DFT results

Task: estimate the HSE06 hybrid DFT result for TiRuFeGe (space group F-43m) (-1.5% uniaxial strain along [001]).
Answer: lowest q = 0 optical phonon frequency ν_opt (minus sign if imaginary) 229.9 cm-1

Q: What does SevenNet-l3i5 (machine-learned potential) give for rhombohedral Bi2RuLiO6 (space group R3) (remark: not the ground state)?
A: The lowest q = 0 optical phonon frequency ν_opt (minus sign if imaginary) is 77.07 cm-1.

Q: What does r2SCAN meta-GGA give for tetragonal ordered Ga0.5Al0.5P0.5Sb0.5 (space group P-4m2) (4.5 GPa)?
A: The lowest q = 0 optical phonon frequency ν_opt (minus sign if imaginary) is 53.59 cm-1, the lattice thermal conductivity at room temperature, averaged over x, y and z is 27.30 W/mK, the 300 K lattice thermal conductivity (LTC) transverse to the c axis is 31.29 W/mK, the phonon thermal conductivity along the c-axis at room temperature is 19.31 W/mK and the average κL at room temperature (isotopically pure) is 28.08 W/mK.

Task: estimate the HSE06 hybrid DFT result for ZrN (space group P-62m) (+2.4% biaxial strain in the (0001) plane, other dimensions held).
Answer: lowest q = 0 optical phonon frequency ν_opt (minus sign if imaginary) 107.8 cm-1

Q: What does PET-OMat-S (machine-learned potential) give for hexagonal AuSrSb (space group P6_3/mmc)?
A: The lowest q = 0 optical phonon frequency ν_opt (minus sign if imaginary) is 26.59 cm-1.

Task: estimate the rVV10 result for orthorhombic ordered GaSBr0.5I0.5 (space group Pmm2).
Answer: lowest q = 0 optical phonon frequency ν_opt (minus sign if imaginary) -85.44 cm-1

Q: What does GAM give for trigonal Ga6P2AsSb3 (space group P3m1) (+3.6% uniaxial deformation along [0001])?
A: The lowest q = 0 optical phonon frequency ν_opt (minus sign if imaginary) is 29.96 cm-1.

Task: estimate the N12 result for tetragonal Na4OCl2 (space group I4/mmm).
Answer: lowest q = 0 optical phonon frequency ν_opt (minus sign if imaginary) 51.28 cm-1